Calculated properties

We ran r2SCAN meta-GGA on YScO3 (yttrium scandate) in R-3c (at 6 GPa) and found that its change in volume is -3.412 %.
When 4H-zinc sulfide in P6_3mc (+1.6% biaxial strain in the (10-10) plane) is calculated with HSE06@PBE, the calculated band gap is 3.25 eV. Experiment gives unstrained ZnS (4H, P63mc) a band gap of 3.85 eV.
When Ga7InP8 in P3m1 is calculated with MACE-MPA-0 (machine-learned potential), the energy of formation is -0.38 eV/atom.
When NiAs-type MoN in P63/mmc (+2% uniaxial strain along [1-100], other dimensions held) is calculated with DFT (PBE) (remark: doubtful: the k-mesh, or the interpolation on it, may be too coarse), the density of states within about 0.2 eV of the Fermi level is 0.489 states/eV per atom and the mean Fermi velocity is 6.646 10⁵ m/s.
When Hf2N2S in P6_3/mmc (-3% biaxial strain in the (0001) plane) is calculated with DFT (PBEsol), the mean electron mass is 0.40 m_e.
We ran revPBE on L12 trinickel silicide (remark: doubtful) and found that its density of states within about 0.2 eV of the Fermi level is 0.491 states/eV per atom.
We ran r2SCAN meta-GGA on CuAgN2O4 in Cm (remark: doubtful) and found that its hole mass (harmonic mean over directions) is 7.274 m_e.
We ran optB88-vdW on WAlN in P4/nmm and found that its density of states within about 0.2 eV of the Fermi level is 0.279 states/eV per atom.